Calculated properties

According to PBEsol, BaAuBSe3 (space group C2/m) (pressure: 6 GPa) has a mean atomic volume of 21.6 Å³/atom.
According to HSE06, NbSi2 (space group Cmcm) (biaxially strained by +1.2% in the (001) plane) (remark: without LO-TO splitting) has a highest Γ-point phonon frequency of 437 cm-1.
According to PET-OMat-S (machine-learned potential), In4AlGaN6 (space group Pm) (+1% uniaxial strain parallel to [100]) has an E(ε) − E(0) of 0.827 meV per atom and a uniaxial stress σ (positive in tension) of 1.858 GPa.
According to HSE06, CaIn2O4 (space group Cmcm) has a mean atomic volume of 12.6 Å³/atom.